monoclinic HfO2 [P21/c], Se on O's site, charge +3, spin 1/2, on the O site with 3 Hf at a mean 2.08 Å, about C1 symmetry, nucleus: Hf with 6 O at 2.00 to 2.30 Å and 1 Se at 2.55 Å, 2.55 Å from the atom with the most spin by r²SCAN on HSE06 geometries (remark: this charge is never the stable one; the isotropic part lacks core polarization) -> isotropic hyperfine coupling constant of ¹⁷⁷Hf -9.47 MHz, dipolar ¹⁷⁷Hf hyperfine coupling constant T (A∥ = a_iso + 2T) 0.69 MHz